Simulation summary

compound, symmetry, experimental value, functional, E_f [eV atom⁻¹]
In2BP2As, I-4m2, -, PBEsol, 0.10
CuAl intermetallic, P-6m2, "CuAl (η2, C2/m): formation enthalpy -0.207 eV/atom", PBE, -0.13
Sr4Cl7F, P-43m, -, vdW-DF-C09, -2.97
Ti2NbMoN4, Cmmm, -, r2SCAN, -1.29